Calculated properties

* AlRu2Mn (#139), -2% (001) biaxial strain: r2SCAN+rVV10 magnetic moment per atom 0.0 Bohr magnetons per atom
* Co7Fe (#123), uniaxial strain ε = -1.5% along [100]: DFT-LDA magnetic moment per atom 1.6 Bohr magnetons per atom